When RbFeTe2 [C2/c] is calculated with PBE, the largest spin moment on one atom is 2.931 μB.
When Fe2TaVO8 [Amm2] is calculated with PBE, the largest spin moment on one atom is 4.003 μB and the energy of mixing from FeVO4 and FeTaO4 in the Cmcm structure is 6.170 meV/atom.
When MgNiO2 (magnesium nickel oxide) [R-3m, rhombohedral] is calculated with PBE, the largest spin moment on one atom is 1.551 μB.
When a neutral Cl-site vacancy in ZrPCl [P3m1, trigonal] (under +2.4% of biaxial strain in the (0001) plane, 27-atom cell) is calculated with r2SCAN+D3(BJ)-ATM, the largest spin moment on one atom is 0.069 μB.
When strontium manganese trioxide (SrMnO3) [P6_3/mmc, hexagonal] is calculated with LDA+U (remark: not the ground state), the largest spin moment on one atom is 2.935 μB. As measured, SrMnO3 (cubic perovskite, Pm-3m) has an ordered moment of 2.6 μB (for Mn).
When a neutral Rb-site vacancy in rock-salt rubidium bromide [Fm-3m, cubic] (32-atom cell) is calculated with r²SCAN, the largest spin moment on one atom is 0.089 μB.
We ran PBE on S-site Br in a sheet of moly disulfide (MoS2) (1 in 24) and found that its largest spin moment on one atom is 0.216 μB.
We ran r²SCAN on the (001) surface of FeTaO4 [P21/c] (7.6 Å film) (remark: not the ground state) and found that its largest spin moment on one atom is 4.143 μB.